Computed values

## H-covered AlN(0001), neutral P atom on N's site, H on three top atoms in four, 1.00 nm² cell
rev-vdW-DF2//r²SCAN+rVV10 results
remark: r2SCAN+rVV10 missed its lab check
segregation energy from the sixth atomic layer to the fourth atomic layer (negative if favourable): -0.50 eV

## clean Pd(111), O atom (in O2; bonded to O, and to 2 Pd of the surface) of reacted O3 (split into O2 (on Pd) and O (on Pd)), surface coverage 0.95 nm⁻²
r²SCAN+rVV10 results
remark: other products may be lower
d(O–O): 1.35 angstrom
shortest O(adsorbate)–Pd(surface) bond length: 2.11 angstrom
longest adsorbate–surface O–Pd bond: 2.15 angstrom
height above the topmost non-hydrogen atom of the adsorbate-free surface: 1.6 angstrom

## tetragonal SrTiO3, substitutional Pt impurity at the Ti site (Pt(Ti)), μ_tot(q = +1) = 1 μB, μ_tot(q = 0) = 0 μB
DD-r²SCAN results
remark: the carrier changes its orbital on the way; depends on the cell's size; may include a distortion of the host itself; such barriers missed their lab check, and real ones can be far lower
classical electron capture barrier at charge +1 from the configuration coordinate diagram: 1.41 eV
electron capture barrier from Marcus theory (initial charge state +1): 1.46 eV
Marcus barrier for valence-band hole capture by the 0 charge state: 0.00 eV

## amorphous phase of GeSe, reaction Ge-Se + NH3 → Ge-NH2 + H-Se of one molecule with one Ge-Se bond, pre-reaction complex at one 2.5 Å bond chosen for a low-energy transition state, attacked Ge bonded to 2 Se, leaving Se bonded to 2 Ge, Ge–Se–Ge angle 93°
r²SCAN+rVV10 results
remark: a learned potential made the glass
distance of the departing selenium atom from the attacked germanium atom: 2.50 angstrom
Ge–N distance (attacked atom to the molecule's N): 2.05 angstrom
N–H distance (N from the molecule, H the transferred atom): 1.03 angstrom
distance between the leaving Se and the transferred H: 3.29 angstrom

## amorphous In-Zn oxide (In:Zn = 1:3), Zn atom (bonded to 5 O; 3.10 Å from the defect) at an O vacancy holding one H (charge -1; as H on metal; the missing O was bonded to 1 In and 3 Zn; nearest metals Zn at 1.9 Å, Zn at 2.0 Å, Zn at 2.1 Å, In at 2.2 Å and Zn at 3.1 Å)
r²SCAN results
remark: such values missed their lab check; a learned potential made the glass; it may ionize in a larger cell; metals trap two of the electrons, and in HSE06 such forms are almost never as stable as charge +1
zinc-67 quadrupolar coupling C_Q: -28.6 MHz
quadrupolar asymmetry: 0.76

## the gas-phase ligand exchange HfH2(CH3O)2 + BH3 → HfH3(CH3O) + BH2OCH3
collision-limit rate theory on ωB97M-V//ωB97X-D3(BJ) results
remark: not checked against measurements; no saddle was found, and the real rate may be far lower; the pair may be trapped as a complex
log10 of the upper-bound bimolecular rate constant in cm³/(molecule·s) at 100 °C (high-pressure limit): -16.3
log10 of the upper-bound bimolecular rate constant in cm³/(molecule·s) at 200 °C (high-pressure limit): -14.8
log10 of the upper-bound bimolecular rate constant in cm³/(molecule·s) at 300 °C (high-pressure limit): -13.8
log10 of the upper-bound bimolecular rate constant in cm³/(molecule·s) at 400 °C (high-pressure limit): -13.1

## zinc-blende GaAs, Cu–O defect pair (Cu(Ga)–O(As)), charge -1, atom: As with 1 Cu at 2.30 Å and 3 Ga at 2.41 to 2.43 Å, 2.3 Å from the defect
HSE06 ΔSCF on r²SCAN geometries results
remark: such values missed their lab check; one k-point can split like atoms by about 0.3 eV
EB(As 3d) − EB(As 3d, perfect crystal): -0.74 eV

## amorphous In-Ga oxide (In:Ga = 1:5), Ga atom (neighbours O at 1.90, 1.94, 1.95, 2.17 and 2.33 Å; H at 1.58 Å; nearest metal Ga at 2.96 Å; 1.58 Å from the defect) at an O vacancy holding one H (charge -1; as H on metal; the missing O was bonded to 4 Ga; nearest metals Ga at 1.4 Å, Ga at 1.8 Å, Ga at 2.3 Å, Ga at 2.5 Å and Ga at 3.3 Å)
r²SCAN results
remark: such values missed their lab check; a learned potential made the glass; it may ionize in a larger cell; metals trap two of the electrons, and in HSE06 such forms are almost never as stable as charge +1
quadrupole interaction constant C_Q of the ⁷¹Ga nucleus: -33.0 MHz
quadrupolar asymmetry: 0.08